DFT results

Crystal & Space group & System & Functional & Result \\
\hline
Li$_{4}$Au$_{4}$YCa$_{3}$ & Cm & - & PET-MAD-S 1.6 (machine-learned potential) & heat of formation -0.55 eV per atom \\
Mg$_{2}$Ba$_{2}$As$_{2}$O & P6$_{3}$/mmc & same cell size and shape as Ba$_{2}$Mg$_{2}$Sb$_{2}$O & HSE06 hybrid DFT & theoretical minimum direct band gap 1.544 eV \\
LuNaPo$_{2}$ & R-3m & - & vdW-DF-C09 & average electron effective mass 0.39 m0 \\
In$_{3}$CuBa & I-4m2 & - & HSE06 hybrid DFT & cell volume per atom 27.4 A^3/atom \\